{"compound": "(110)-oriented monoclinic RuInSr₂O₆ surface", "space_group": "C2/m", "method": "r2SCAN", "remark": "may be polar", "surface energy [J m⁻²]": 1.6}